Simulation summary

With HSE06 ΔSCF on r²SCAN geometries, we obtain for a Ga atom (neighbours O at 1.88, 1.99, 2.03 and 2.06 Å; H at 1.58 Å; nearest metal Zn at 2.92 Å; 1.58 Å from the defect) at an O vacancy holding one H (charge +1; as H on metal; the missing O was bonded to 1 In and 2 Ga; nearest metals Ga at 1.9 Å, Ga at 2.2 Å, In at 2.8 Å, In at 3.4 Å and In at 3.5 Å) in amorphous oxide with a metal composition of In:Ga:Zn = 3:1:1 (remark: not checked against measurements; a learned potential made the glass; without the cell's charged background, about 0.2 eV higher per unit of positive charge) a XPS chemical shift ΔEb of the Ga 2p level relative to its mean in the defect-free film of -0.39 eV.